DFT results

* MgCd4Se5 in I-4, (100) surface, 4.8 Å film: DFT (LDA) (remark: doubtful: it includes the strain energy of another functional's geometry) surface energy 0.66 J/m²
* NbSi7C8 in P-4m2, #115, substitutional In on the Si site (In_{Si}) (site 3 of 3), 1 in 14: DFT-PBEsol density of states within about 0.4 eV of the Fermi level 0.199 states/eV per atom